1. a shorted capacitor of wurtzite Al0.67Sc0.33N (0001) between Ta-ended TaC(111) electrodes, 8 cation planes thick, ordered alloy with zigzag chains of the rarer cation, rock-salt TaC strained to fit the film, abrupt single-domain model: r2SCAN+rVV10 (remark: not checked against measurements; carriers spilled into the film in r2SCAN+rVV10, so barriers and fields reflect a pinned band edge, not the interface) out-of-plane polarization at the film center normalized to the bulk value 91 %